Calculated properties

Within LDA on r2SCAN+rVV10 geometries, an unsupported 6-cation-layer HfO$_{2}$ (001) slab cleaved from the antipolar Pbca phase (indexed on a 10.0 × 5.2 × 5.0 Å cell, bare, doped with 1 Al for Hf and 1 interstitial H per 52 Å² cell, dopants in the second cation layer) (remark: the same calculation in r2SCAN+rVV10 missed its lab check; includes a lasting rearrangement of the host; includes a move of the H to the surface) is found to have a segregation energy E$_{seg}$ relative to the slab centre (negative = favourable) of -1.699 eV per Al.

Within LDA on r2SCAN+rVV10 geometries, a freestanding (-111)-oriented monoclinic ZrO$_{2}$ (P21/c) thin film with a thickness of 6 cation layers (with 2 H2O taken up on each face, doped with 2 Al for Zr and 1 O vacancy per 44 Å² cell, dopants in the outermost cation layer) (remark: the same calculation in r2SCAN+rVV10 missed its lab check; includes a lasting rearrangement of the host) is found to have a segregation energy E$_{seg}$ relative to the slab centre (negative = favourable) of -1.076 eV per Al.